wurtzite GaN (P63mc), P on N's site next to a vacancy of N, net spin 1 μB at charge +2 and 0 μB at charge +1 by r2SCAN (remark: one charge is never the lowest (negative U); one charge would lose its carrier to a band; such values missed their lab check) => effective vibrational energy ħΩ of the charge +2 state along the +2/+1 configuration coordinate 20 meV, relaxation energy in charge state +1, from the equilibrium geometry of charge state +2 0.75 eV, Huang-Rhys parameter for charge state +1, from the relaxed geometry of charge state +2 27, effective vibrational energy ħΩ of the charge +1 state along the +2/+1 configuration coordinate 24 meV, PL band width W(0 K) for electron capture by the +2 state 0.39 eV